Cs3OAt (P63/mmc)
functional: r²SCAN+rVV10
electron effective mass: 0.32 mₑ

AgAuF5 (P-1)
functional: DFT (r2SCAN)
electron effective mass: 1.00 mₑ

orthorhombic lithium magnesium nitride
functional: DFT (r2SCAN)
electron effective mass: 0.39 mₑ

C18H18N2O (P-1)
functional: r²SCAN+rVV10
electron effective mass: 4.60 mₑ

high-pressure clinoenstatite (magnesium metasilicate)
functional: DFT (r2SCAN)
electron effective mass: 0.43 mₑ

InCrSnF6 (P3m1)
functional: r²SCAN+U+rVV10
electron effective mass: 1.70 mₑ

CsHgGa2Br8 (R-3)
functional: r²SCAN+rVV10
electron effective mass: 4.10 mₑ

TlCa2AcTe4 (P2/m)
functional: r²SCAN+rVV10
electron effective mass: 0.45 mₑ

Li2TiOS2 (P21/c)
functional: DFT (r2SCAN)
electron effective mass: 3.30 mₑ

Tl2InAlSe4 (C2)
functional: r²SCAN+rVV10
electron effective mass: 0.50 mₑ

CdPdH2F8 (C2/m)
functional: r²SCAN+rVV10
electron effective mass: 4.20 mₑ

Na3HBrCl (P21/m)
functional: r²SCAN+rVV10
electron effective mass: 0.93 mₑ

C18H14N2O4Zn (C2/c)
functional: r²SCAN+rVV10
electron effective mass: 6.70 mₑ

Rb2LaGaO4 (I-4)
functional: DFT (r2SCAN)
electron effective mass: 0.48 mₑ

Rb2RuBr2Cl4 (I4/mmm)
functional: r²SCAN+rVV10
electron effective mass: 3.40 mₑ

TlNdP4O12 (P21/c)
functional: DFT (r2SCAN)
electron effective mass: 2.20 mₑ

KGa(SO4)2 (C2/m)
functional: DFT (r2SCAN)
electron effective mass: 0.70 mₑ

LiYSc4S8 (R3m)
functional: DFT (r2SCAN)
electron effective mass: 0.71 mₑ

AgPaSiO5 (C2/c)
functional: DFT (r2SCAN)
electron effective mass: 43.00 mₑ

Ca2TaVO6 (P-1)
functional: r²SCAN+U
electron effective mass: 0.99 mₑ

Sr2BiCmO6 (P21/c)
functional: DFT (r2SCAN)
electron effective mass: 0.52 mₑ

C10H10N4O6 (Fdd2)
functional: r²SCAN+rVV10
electron effective mass: 5.30 mₑ

PtC2N2H8Cl2 (P-1)
functional: r²SCAN+rVV10
electron effective mass: 2.80 mₑ

KYGe2Cl8 (P-1)
functional: r²SCAN+rVV10
electron effective mass: 1.30 mₑ

RbKNa2Br4 (P2/m)
functional: r²SCAN+rVV10
electron effective mass: 0.36 mₑ

Cs2TlWCl6 (Fm-3m)
functional: r²SCAN+U+rVV10
electron effective mass: 1.10 mₑ

Na3Ag3HgCl8 (R-3m)
functional: DFT (r2SCAN)
electron effective mass: 0.60 mₑ

C4H2CuN2O2 (C2/c)
functional: r²SCAN+rVV10
electron effective mass: 20.00 mₑ

Sr5Co2N4 (P4/ncc)
functional: DFT (r2SCAN)
electron effective mass: 1.60 mₑ

Sr2ZnSbAs (Cmc21)
functional: r²SCAN+rVV10
electron effective mass: 0.17 mₑ

SrO (P63/mmc)
functional: DFT (r2SCAN)
electron effective mass: 0.42 mₑ
expt.: SrO (Fm-3m): electron mass 0.77 m_e (polaron, Hall mobility)

Na3Sr2OsO6 (C2/m)
functional: DFT (r2SCAN)
electron effective mass: 9.50 mₑ